When the (100) surface of La₂BaS₄ (I4̄2d) is calculated with r2SCAN, the surface energy is 0.7 J/m2.